| formula | system | method | remark | result |
|---|---|---|---|---|
| Ru(0001)-p(2×2)-O (θ = 1/4, hcp sites) | surface Ru atom (bonded to 9 Ru, and to W of the adsorbate; 1.3 Å below the adsorbate-free surface's top heavy atom) beside reacted WCl6 (split into Cl4W (on O and Ru) and 2 × Cl (on Ru)), areal coverage of 0.99 per square nanometer | RPBE ΔSCF on r²SCAN+rVV10 geometries | its lab check passed, but had no case like this; other products may be lower | Ru 3d5/2 core-level binding energy relative to E_F (calibrated against one experimental peak) 279.83 eV; binding energy offset of the ruthenium 3d5/2 photoemission peak from the substrate's own peak -0.17 eV |
| amorphous Al2O3 with 7.2 OH per nm² | Ru atom (in a molecule with no bond to the surface; bonded to 10 C) of intact adsorbed (2,4-dimethylpentadienyl)(ethylcyclopentadienyl)ruthenium, coverage 0.90 per nm² | HSE06 ΔSCF on r²SCAN+rVV10 geometries | its lab check passed, but had no case like this; one small patch, and a learned potential made the glass; the surface is metastable, as it has a lower form; its calibration, in a metal, may not carry over; less sure for a transition metal in a compound | Ru 3d5/2 core ionization energy (relative to the vacuum level of the surface with no adsorbate, calibrated using one experimental peak) 285.43 eV |